{"compound": "BaH2SiP4O14", "space_group": "P-1", "method": "HSE06", "theoretical band gap [eV]": 7.86}
{"compound": "EuThF6", "space_group": "Cmme", "method": "HSE06", "theoretical band gap [eV]": 3.41}
{"compound": "ScMgIr2", "space_group": "Fm-3m", "method": "r2SCAN", "theoretical band gap [eV]": 0.00}
{"compound": "YSc4Rh2", "space_group": "P2_1/m", "method": "r2SCAN", "theoretical band gap [eV]": 0.00}
{"compound": "Pm7RhBr12", "space_group": "R-3", "method": "HSE06", "remark": "4f levels left out", "theoretical band gap [eV]": 0.00}
{"compound": "ScRu2IrC", "space_group": "P4/mmm", "method": "HSE06", "theoretical band gap [eV]": 0.00}
{"compound": "Sr2ZnO2BrCl", "space_group": "I4mm", "method": "HSE06", "theoretical band gap [eV]": 3.25}
{"compound": "Y4Ir2Ag", "space_group": "R-3m", "method": "r2SCAN", "theoretical band gap [eV]": 0.00}